formula	space group	method	maximum magnetic moment on an individual atom [Bohr magnetons]	volume magnetization μ0M [T]	magnitude of the spin polarization at the Fermi level [%]	energy by which FM order is favored over the best competing order [meV per magnetic atom]
BiNi₃Se₆	R3̄, rhombohedral	r²SCAN	0.93	0.00	0.0	-5